Calculated properties

BaPt₃O₆ [Cmmm]; r2SCAN meta-GGA; cell volume per atom 13 A^3/atom